Formula, Symmetry, Case, Theory, Conduction band minimum below the vacuum level [eV]
(0 0 1)-oriented rock-salt MgSe surface, "Fm-3m, cubic", 13.6 Å slab, PBEsol, 3.5